Crystal & System & Method & Remark & Result \\
\hline
gaseous Ni(CO)3(thf) & name: tricarbonyl(tetrahydrofuran)nickel & ωB97M-V//ωB97X-D3(BJ) & - & Ni 3d character of the vertically ionized orbital 78 %; C 2p character of the vertically ionized orbital 8 %; O 2p character of the vertically ionized orbital 8 %; rms radius of the hole orbital for vertical ionization 1.2 Å \\
gaseous Ni(C2Me2)(CO)2 & name: (2-butyne)dicarbonylnickel & ωB97M-V//ωB97X-D3(BJ) & - & Ni 3d character of the vertically ionized orbital 78 %; C 2p character of the vertically ionized orbital 16 %; rms radius of the hole orbital for vertical ionization 1.2 Å \\
gaseous Ni(CNMe) & name: (methyl isocyanide)nickel & ωB97M-V//ωB97X-D3(BJ) & - & Ni 3d character of the vertically ionized orbital 68 %; Ni 4s character of the vertically ionized orbital 29 %; rms radius of the hole orbital for vertical ionization 1.2 Å \\
gaseous Ni(CO)2(py) & name: dicarbonyl(pyridine)nickel & ωB97M-V//ωB97X-D3(BJ) & - & Ni 3d character of the vertically ionized orbital 78 %; C 2p character of the vertically ionized orbital 7 %; C 2s character of the vertically ionized orbital 6 %; O 2p character of the vertically ionized orbital 4 %; rms radius of the hole orbital for vertical ionization 1.2 Å \\
gaseous Ni(NH3) & name: amminenickel & ωB97M-V//ωB97X-D3(BJ) & a ground state's spin is unsure; spin-contaminated; not a one-electron transition, so may not be a spectrum's first strong band & Ni 3d character of the vertically ionized orbital 91 %; Ni 4s character of the vertically ionized orbital 6 %; rms radius of the hole orbital for vertical ionization 0.8 Å \\
gaseous Ni(CO)2(NCMe) & name: (acetonitrile)dicarbonylnickel & ωB97M-V//ωB97X-D3(BJ) & - & Ni 3d character of the vertically ionized orbital 73 %; C 2p character of the vertically ionized orbital 11 %; C 2s character of the vertically ionized orbital 6 %; O 2p character of the vertically ionized orbital 4 %; contribution from outside the free atoms' occupied shells to the orbital emptied by vertical ionisation 5 %; rms radius of the hole orbital for vertical ionization 1.4 Å \\
gaseous NiH & name: nickel monohydride & ωB97M-V//ωB97X-D3(BJ) & - & Ni 3d character of the vertically ionized orbital 52 %; Ni 4s character of the vertically ionized orbital 42 %; H 1s character of the vertically ionized orbital 6 %; rms radius of the hole orbital for vertical ionization 1.3 Å \\
gaseous Ni(CO)2(NH3) & name: amminedicarbonylnickel & ωB97M-V//ωB97X-D3(BJ) & - & Ni 3d character of the vertically ionized orbital 75 %; C 2p character of the vertically ionized orbital 9 %; C 2s character of the vertically ionized orbital 6 %; O 2p character of the vertically ionized orbital 5 %; contribution from outside the free atoms' occupied shells to the orbital emptied by vertical ionisation 5 %; rms radius of the hole orbital for vertical ionization 1.2 Å \\
gaseous Ni(NMe2) & name: (dimethylamido)nickel & ωB97M-V//ωB97X-D3(BJ) & - & Ni 3d character of the vertically ionized orbital 61 %; Ni 4s character of the vertically ionized orbital 36 %; rms radius of the hole orbital for vertical ionization 1.2 Å \\
gaseous Ni(CO)2(PH3) & name: dicarbonyl(phosphine)nickel & ωB97M-V//ωB97X-D3(BJ) & - & Ni 3d character of the vertically ionized orbital 87 %; Ni 4s character of the vertically ionized orbital 6 %; rms radius of the hole orbital for vertical ionization 1.0 Å \\
gaseous Ni(N2) & name: (dinitrogen)nickel & ωB97M-V//ωB97X-D3(BJ) & - & Ni 3d character of the vertically ionized orbital 70 %; Ni 4s character of the vertically ionized orbital 28 %; rms radius of the hole orbital for vertical ionization 1.1 Å \\